DFT results

Q: What does rev-vdW-DF2//r2SCAN+rVV10 give for the ligand transfer F* + GeCl4 → Cl* + GeFCl3, which hands Cl to a top Ga atom (originally bonded to 5 F) on fivefold site on the (01-12) surface of GaF3 (in-plane supercell area: 2.01 nm2) (remark: not checked against measurements)?
A: The binding energy of the reactant on the surface before reaction (negative if bound) is -0.59 eV and the energy of reaction from the isolated reactants to the adsorbed products, without desorption is -0.48 eV.

Q: What does r2SCAN+rVV10//rev-vdW-DF2 give for CO2 dissociation to CO + O on Ir(111) with 3.9 preadsorbed CO per nm² (periodic surface cell of 1.03 square nanometres) (remark: the same calculation in rev-vdW-DF2 missed its lab check on clean surfaces' barriers)?
A: The barrier height from the adsorbed reactant to the transition state is 0.67 eV, the reverse activation energy relative to the separately adsorbed products is 1.41 eV, the saddle-point energy with respect to the gaseous reactant is 0.39 eV and the difference in gas-referenced transition-state energy between the covered and clean surfaces (covered − clean) is 0.23 eV.